First-principles data

With HSE06, we obtain for an O vacancy (charge +1; the missing O was bonded to 3 In; nearest metals In at 2.2 Å, In at 2.2 Å, In at 2.4 Å, Zn at 3.2 Å and Zn at 3.4 Å) in amorphous In-Zn-O with In:Zn = 1:1 (remark: not checked against measurements; a learned potential made the glass; it may ionize in a larger cell) a ΔE vs. the mean of the q+1 and q−1 charge states (state q never stable if ΔE > 0) of 0.75 eV.
Calculations on an O vacancy (charge +1; the missing O was bonded to 2 In and 2 Zn; nearest metals Zn at 1.9 Å, In at 2.1 Å, In at 2.4 Å, Ga at 3.0 Å and Zn at 3.4 Å) in amorphous InGaZnO4 with HSE06 (remark: not checked against measurements; a learned potential made the glass; it may ionize in a larger cell) yield a ΔE vs. the mean of the q+1 and q−1 charge states (state q never stable if ΔE > 0) of 0.08 eV.
Calculations on an O vacancy (charge +1; the missing O was bonded to 3 Ga; nearest metals Ga at 1.8 Å, Ga at 2.3 Å, Ga at 2.7 Å, Ga at 2.9 Å and Ga at 3.0 Å) in amorphous In-Ga-O with In:Ga = 1:2 with HSE06 (remark: not checked against measurements; a learned potential made the glass; it may ionize in a larger cell) yield a ΔE vs. the mean of the q+1 and q−1 charge states (state q never stable if ΔE > 0) of 0.89 eV.
With HSE06, we obtain for an O vacancy (charge +1; the missing O was bonded to 3 Ga; nearest metals Ga at 1.6 Å, Ga at 1.9 Å, Ga at 2.4 Å, Zn at 3.5 Å and Zn at 3.7 Å) in amorphous Ga-Zn-O with Ga:Zn = 1:2 (remark: not checked against measurements; a learned potential made the glass) a ΔE vs. the mean of the q+1 and q−1 charge states (state q never stable if ΔE > 0) of 1.51 eV.
Calculations on an O vacancy holding one H (charge 0; as H on metal; the missing O was bonded to 2 In and 1 Ga; nearest metals In at 1.9 Å, In at 2.0 Å, Ga at 2.7 Å, In at 3.4 Å and In at 3.6 Å) in amorphous In-Ga-O with In:Ga = 2:1 with HSE06 (remark: not checked against measurements; a learned potential made the glass; it may ionize in a larger cell) yield a ΔE vs. the mean of the q+1 and q−1 charge states (state q never stable if ΔE > 0) of 1.18 eV.
With HSE06, we obtain for an O vacancy holding one H (charge 0; as H on metal; the missing O was bonded to 1 In and 2 Zn; nearest metals Zn at 1.8 Å, Zn at 2.0 Å, In at 2.1 Å, In at 3.2 Å and Zn at 3.3 Å) in amorphous In-Zn-O with In:Zn = 1:2 (remark: not checked against measurements; a learned potential made the glass; it may ionize in a larger cell) a ΔE vs. the mean of the q+1 and q−1 charge states (state q never stable if ΔE > 0) of 0.72 eV.
With HSE06, we obtain for an O vacancy holding one H (charge 0; as H on metal; the missing O was bonded to 2 In, 1 Ga and 1 Zn; nearest metals Zn at 2.1 Å, In at 2.2 Å, In at 2.2 Å, Ga at 2.2 Å and Zn at 3.4 Å) in amorphous In-Ga-Zn-O (In:Ga:Zn = 2:1:3) (remark: not checked against measurements; a learned potential made the glass) a ΔE vs. the mean of the q+1 and q−1 charge states (state q never stable if ΔE > 0) of 2.00 eV.
Calculations on an O vacancy holding one H (charge 0; as H on metal; the missing O was bonded to 1 In, 1 Ga and 1 Zn; nearest metals Ga at 1.8 Å, In at 2.1 Å, Zn at 2.5 Å, Ga at 2.9 Å and Zn at 3.1 Å) in amorphous In-Ga-Zn-O (In:Ga:Zn = 1:2:1) with HSE06 (remark: not checked against measurements; a learned potential made the glass; it may ionize in a larger cell) yield a ΔE vs. the mean of the q+1 and q−1 charge states (state q never stable if ΔE > 0) of 0.79 eV.
Calculations on an O vacancy (charge +1; the missing O was bonded to 2 Ga and 1 Zn; nearest metals Ga at 1.6 Å, Ga at 1.8 Å, Zn at 2.5 Å, Ga at 3.0 Å and Zn at 3.3 Å) in amorphous Ga-Zn-O with Ga:Zn = 1:1 with HSE06 (remark: not checked against measurements; a learned potential made the glass) yield a ΔE vs. the mean of the q+1 and q−1 charge states (state q never stable if ΔE > 0) of 1.43 eV.
Calculations on an O vacancy holding two H (charge +1; as unbonded H and H on metal; the missing O was bonded to 3 Ga; nearest metals Ga at 1.7 Å, Ga at 2.1 Å, Ga at 2.5 Å, Ga at 3.0 Å and Ga at 3.4 Å) in amorphous Ga-Zn-O with Ga:Zn = 5:1 with HSE06 (remark: not checked against measurements; a learned potential made the glass) yield a ΔE vs. the mean of the q+1 and q−1 charge states (state q never stable if ΔE > 0) of 2.26 eV.
Calculations on an O vacancy (charge +1; the missing O was bonded to 4 In; nearest metals In at 2.2 Å, In at 2.2 Å, In at 2.3 Å, In at 2.3 Å and Ga at 3.8 Å) in amorphous In-Ga-Zn oxide (In:Ga:Zn = 3:1:1) with HSE06 (remark: not checked against measurements; a learned potential made the glass; it may ionize in a larger cell) yield a ΔE vs. the mean of the q+1 and q−1 charge states (state q never stable if ΔE > 0) of 0.50 eV.
With HSE06, we obtain for an O vacancy holding one H (charge 0; as H on metal; the missing O was bonded to 3 In and 1 Ga; nearest metals In at 2.2 Å, Ga at 2.5 Å, In at 2.7 Å, In at 2.9 Å and Zn at 3.4 Å) in amorphous In-Ga-Zn oxide (In:Ga:Zn = 5:1:6) (remark: not checked against measurements; a learned potential made the glass; it may ionize in a larger cell) a ΔE vs. the mean of the q+1 and q−1 charge states (state q never stable if ΔE > 0) of 1.29 eV.
Calculations on an O vacancy (charge +1; the missing O was bonded to 2 In and 2 Zn; nearest metals In at 1.8 Å, Zn at 2.3 Å, In at 2.6 Å, Zn at 3.2 Å and Zn at 3.3 Å) in amorphous In-Zn-O with In:Zn = 1:3 with HSE06 (remark: not checked against measurements; a learned potential made the glass; it may ionize in a larger cell) yield a ΔE vs. the mean of the q+1 and q−1 charge states (state q never stable if ΔE > 0) of 0.81 eV.
With HSE06, we obtain for an O vacancy (charge +1; the missing O was bonded to 4 Zn; nearest metals Zn at 1.8 Å, Zn at 2.1 Å, Zn at 2.3 Å, Zn at 2.6 Å and Zn at 3.6 Å) in amorphous In-Zn-O with In:Zn = 1:5 (remark: not checked against measurements; a learned potential made the glass; it may ionize in a larger cell) a ΔE vs. the mean of the q+1 and q−1 charge states (state q never stable if ΔE > 0) of 0.96 eV.
Calculations on an O vacancy holding one H (charge 0; as H on metal; the missing O was bonded to 3 In; nearest metals In at 2.1 Å, In at 2.5 Å, In at 2.5 Å, In at 3.3 Å and In at 3.6 Å) in amorphous In2O3 with HSE06 (remark: not checked against measurements; a learned potential made the glass; it may ionize in a larger cell) yield a ΔE vs. the mean of the q+1 and q−1 charge states (state q never stable if ΔE > 0) of 0.94 eV.
Calculations on an O vacancy (charge +1; the missing O was bonded to 3 In; nearest metals In at 1.8 Å, In at 2.1 Å, In at 2.3 Å, In at 3.1 Å and Ga at 3.3 Å) in amorphous In-Ga-Zn-O (In:Ga:Zn = 2:1:1) with HSE06 (remark: not checked against measurements; a learned potential made the glass; it may ionize in a larger cell) yield a ΔE vs. the mean of the q+1 and q−1 charge states (state q never stable if ΔE > 0) of 0.30 eV.